When SnPb4Se5 (space group R-3m) (+2.4% uniaxial strain along [1-100]) is calculated with r2SCAN, the mean atomic volume is 29 Å³/atom.
We ran AM05 on tetragonal HfPdHg$_{2}$ (space group P4/mmm) and found that its mean atomic volume is 19 Å³/atom.